First-principles data

Within PBEsol on HSE06 geometries, a Si vacancy with added H (charge -1; 2.6 Å into the Si0.75Ge0.25 from the Si0.75Ge0.25/SiO2 interface at the channel's upper face; nearest its centre are H at 0.6 Å, Si at 2.0 Å and Si at 2.2 Å) in a stack of HfO₂/SiO₂ gate stack on Si₀.₇₅Ge₀.₂₅(001) biaxially strained to Si (remark: atoms' shifts narrowly missed their lab check; one small model of the interface; the alloy is an ordered stand-in) is found to have an initial-state Ge 2p binding-energy shift caused by the defect (one atom 4.2 Å from the defect's centre) of -0.33 eV, an initial-state O 1s binding-energy shift caused by the defect (one atom 4.2 Å from the defect's centre) of -0.06 eV, an initial-state O 1s binding-energy shift caused by the defect (one atom 4.3 Å from the defect's centre) of -0.13 eV, an initial-state Si 2p binding-energy shift caused by the defect (one atom 4.4 Å from the defect's centre) of -0.24 eV, an initial-state O 1s binding-energy shift caused by the defect (one atom 4.5 Å from the defect's centre) of -0.18 eV and an initial-state Si 2p binding-energy shift caused by the defect (one atom 4.5 Å from the defect's centre) of -0.38 eV.